According to DFT-LDA, AsF5 [P63/mmc, #194] has a computed band gap of 4.76 eV.
At the GGA-PBEsol level, CaTiAsI [Pmm2, #25] shows a computed band gap of 0.00 eV.
According to r²SCAN, Sc2TaNbO8 [I-4, #82] (biaxially strained by -2% in the (001) plane) has a computed band gap of 3.93 eV.
At the GGA-PBE level, YMn2Ge2C [P4/mmm, #123] (magnetic moments reversed on every other (001) plane) shows a computed band gap of 0.00 eV.
According to HSE, Sr2Ti2O3Se3 [Cmmm, #65] (remark: doubtful: the step to a band edge, which was taken from another method's bands, may not hold here) has a computed band gap of 0.88 eV.
According to PBE0, ordered Cd0.5Hg0.5Se [P3m1, #156] has a computed band gap of 0.93 eV.
According to GW (G₀W₀@PBE), zinc-blende AlN has a computed band gap of 4.63 eV. As measured, AlN (F-43m) has a band gap of 5.34 eV (zincblende).
According to HSE06@PBE, MgSnZn2O4 [C2/m, #12] (under 8 GPa) has a computed band gap of 1.11 eV.
According to LAK, Bi2RuFeO6 [C2/m, #12] (under 3 GPa) has a computed band gap of 0.00 eV.
At the LDA (VWN) level, ordered Na0.8Li0.2F [I4/mmm, #139] shows a computed band gap of 5.78 eV.
According to HSE, PbF2 [Fm-3m, #225] has a computed band gap of 5.58 eV. In experiments on PbF2 (Fm-3m), the band gap is 5.0 eV (CaF2 type, approximate).
At the PBE0@PBE level, MgCdZn2S4 [P3m1, #156] (under uniaxial strain of -1% in the [0001] direction) shows a computed band gap of 3.35 eV.
At the revPBE level, TaPbSe2 [P-6m2, #187] (under 2 GPa) shows a computed band gap of 0.00 eV. In experiments on TaPbSe2 (P-6m2) at ambient pressure, the band gap is 0 eV (a metal, no gap).
At the BLYP level, ZrSi2N4 [R3m, #160] shows a computed band gap of 2.24 eV.
At the r2SCAN+D3(BJ) level, alpha-quartz GeO2 [P3221, #154] (biaxially strained by -1.2% in the (0001) plane) shows a computed band gap of 3.89 eV. Measurements on unstrained GeO2 (hexagonal, quartz type, P3121) find a band gap of 6.6 eV.
According to r²SCAN, ilmenite NaSbO3 has a computed band gap of 3.56 eV. In the lab, NaSbO3 (R-3) shows a band gap of 3.6 eV (ilmenite).
At the r2SCAN+D3(BJ) level, CeOSe [F-43m, #216] shows a computed band gap of 1.13 eV.
At the r²SCAN level, TiSnTe4 [P3m1, #156] shows a computed band gap of 0.00 eV.
At the GGA-PBE level, TiIr3Si3Ge [Pm] shows a computed band gap of 0.00 eV.
According to WC, anatase VO2 [I41/amd] (on the lattice of NbO2) has a computed band gap of 0.00 eV. When unstrained VO2 (monoclinic M1, P21/c) is measured, the band gap is 0.7 eV (approximate, insulating phase below 68 C).
At the optB88-vdW level, HfO2 [C2/m, #12] shows a computed band gap of 4.81 eV. Measurements on HfO2 (monoclinic, P21/c) find a band gap of 5.8 eV.
At the GGA-PBE level, YScAlN3 [Imm2, #44] shows a computed band gap of 0.49 eV.
At the DFT-LDA level, GaB5N6 [P-62m, #189] shows a computed band gap of 3.73 eV.
According to GGA-PBEsol, Ni3Ag3Sn2 [Amm2] (-2% biaxial strain in the (001) plane) has a computed band gap of 0.00 eV.